Simulation summary

Within HSE06 on r2SCAN geometries, an O atom (bonded to 4 In; 3.94 Å from the defect) at an O vacancy holding one H (charge -1; as H on metal; the missing O was bonded to 2 In and 2 Zn; nearest metals Zn at 1.8 Å, In at 1.9 Å, In at 1.9 Å, Zn at 2.5 Å and Zn at 3.1 Å) in amorphous In-Ga-Zn oxide (In:Ga:Zn = 5:1:6) (remark: such values missed their lab check; a learned potential made the glass; the structure isn't a minimum in HSE06; metals trap two of the electrons, and in HSE06 such forms are almost never as stable as charge +1; the sign means little, as η is near 1) is found to have a ¹⁷O quadrupolar coupling constant C_Q of -1.35 MHz.
The point defect P_Se in ZnSe (zinc selenide) (net magnetization 1 μB (q = 0), 0 μB (q = -1)) was studied in DD-r2SCAN (remark: such values missed their lab check), where its vertical emission energy for radiative capture of an electron by the defect in charge state 0 equals 1.88 eV and its E_opt (vertical), hole photoionization to the valence band from charge 0 equals 0.93 eV.
A C atom (in a molecule with no bond to the surface; bonded to 2 O and C) of intact adsorbed EtCOOH on α-cristobalite SiO2(101) with OSiMe3 and OH coverages of 2.4 and 2.4 nm⁻² (areal coverage of 0.61 per square nanometer) was studied in r2SCAN+rVV10 (remark: one of several forms of this termination; at best metastable, as a reacted form is lower), where its smallest bond length d(C–O) equals 1.22 Å, its maximum C–O bond length equals 1.33 Å, its C–C bond length equals 1.50 Å and its height along the surface normal, measured from the adsorbate-free slab's topmost heavy atom equals -0.8 Å.
The band of the Si-H stretch of SiH3 bonded to O (the highest in wavenumber of 3 such; one mode per cell) at the reacting site after the step O-H* + SiH3(NiPr2) → O-SiH3* + HNiPr2 on amorphous InGaZnO4 surface model (OH coverage = 6.9 nm⁻²) (A_cell = 1.2 nm²) was studied in GGA-PBEsol (remark: not checked against measurements; one small patch, and a learned potential made the glass; the product may have lower forms), where its out-of-plane IR intensity per cell equals 43 km/mol.